Computed values

Task: estimate the DFT-r2SCAN result for solute Sb atoms in tetragonal IrO2 in P4_2/mnm (Δμ_i ≤ 0 and vacancy E_f ≥ 0 as the only bounds on the rich limits, no limits from other compounds) (remark: not checked against measurements; this route is in doubt).
Answer: equilibrium activation energy for diffusion by the interstitial mechanism, relative to its most stable site (Ir-rich limit) 7.45 eV and equilibrium activation energy for diffusion by the interstitial mechanism, relative to its most stable site (O-rich limit) 10.31 eV

Q: What does DFT-r2SCAN give for a Sr dopant on a Ga site in monoclinic Ga2O3 (q = -1 defect at the Ga(oct) position)?
A: The shortest Sr–O interatomic distance is 2.26 angstrom, the k_stretch(Sr–O) for the nearest O is 8.1 eV/Å², the Sr–O distance (2nd to 3rd nearest O atoms) is 2.31 angstrom, the bond-stretching force constant between strontium and each of its 2nd to 3rd closest oxygen atoms is 6.7 eV/Å², the 4th shortest Sr–O interatomic distance is 2.40 angstrom and the bond-stretching force constant k between Sr and its 4th closest O atom is 4.3 eV/Å².

Task: estimate the HISS result for a C dopant on a La site in hexagonal La2O3 in P-3m1 (M_tot = 1 μ_B at q = +2, M_tot = 0 μ_B at q = +1) (remark: the same atoms are lower as another defect; such barriers missed their lab check, and real ones can be far lower).
Answer: classical electron capture barrier at charge +2 from the configuration coordinate diagram 1.44 eV and non-radiative electron-capture barrier by Marcus theory, starting from charge state +2 2.27 eV

Q: What does r²SCAN+rVV10 on rescaled rev-vdW-DF2 geometries give for substitutional Ir at the W site 3.1 Å below the Si-terminated (112) surface of tetragonal WSi2 (remark: the same calculation in rev-vdW-DF2 missed its lab check on pure metals)?
A: The reaction energy ΔE for host + Ir(s) → Ir-substituted host + W(s) is -0.18 eV and the E_segr from a like site at 5.1 Å depth to this site (negative if exothermic) is -0.28 eV.

Q: What does PBE0-D3(BJ) give for gaseous [RhCl(CO)2]2?
A: The dipole moment of the molecule, μ is 0.76 D.

Task: estimate the HSE06 on r²SCAN geometries result for an O atom (bonded to 3 In and 1 Zn; 3.39 Å from the defect) at an O vacancy with two H 4.1 and 4.2 Å away (charge 0; as two H on metals; the missing O was bonded to 4 In; the metals nearest to the vacant site are In at 2.3 Å, In at 2.6 Å, In at 2.6 Å, In at 2.8 Å and Zn at 3.0 Å) in amorphous In-Zn oxide (In:Zn = 1:2) (remark: such values missed their lab check; a learned potential made the glass).
Answer: nuclear quadrupole coupling constant C_Q of ¹⁷O 2.47 MHz

Q: What does HSE06 ΔSCF on r²SCAN+rVV10 geometries give for a Cl atom (in Cl3Zr; bonded to Zr) of reacted ZrCl4 (split into Cl3Zr (on In and O) and Cl (on In)) on uncovered (111) face of In2O3 in its bixbyite form (θ = 0.56 nm⁻²) (remark: not checked against measurements; other products may be lower)?
A: The Cl 2p3/2 BE shift (reference: Cl attached to Zr in ZrCl4 vapor) is -2.40 eV.

Task: estimate the RPBE//rev-vdW-DF2 result for the reaction HF* → F* + H* on Si-terminated MnP-type RhSi(011) (axes b < a < c) precovered with 10.1 F per nm² (lateral cell area: 1.58 nm²) (remark: the layer has a lower arrangement that the search missed; the surface itself rearranges; counts from the reactant's rearranged layer; the top may be too high, as its layer is in a higher form than the reactant's; may include a further rebuilding of the surface).
Answer: change in transition-state energy from the clean surface, with both energies relative to the gas 0.37 eV